First-principles data

We ran v2-sregTM on the (100) surface of TaMo10 in C2/m (16.8 Å film) and found that its density of states within about 0.2 eV of the Fermi level is 0.695 states/eV per atom.

When the (010) IrNi5Zn6 surface in Cmmm (t_film = 18.3 Å) is calculated with DFT-LDA, the density of states within about 0.2 eV of the Fermi level is 0.418 states/eV per atom.

We ran DFT (PBEsol) on the (110) surface of WRu2Ga in P4/mmm (4.2 Å film) and found that its density of states within about 0.2 eV of the Fermi level is 0.783 states/eV per atom.

When a (010)-oriented slab of TaMoSi (thickness ≈ 12 Å, indexed as {100} in the underlying tetragonal cell, V substituted for the outermost Ta) is calculated with DFT (r2SCAN), the density of states within about 0.2 eV of the Fermi level is 0.612 states/eV per atom, the spin polarisation near the Fermi level is 8.65 % and the largest spin moment on one atom is 1.925 μB.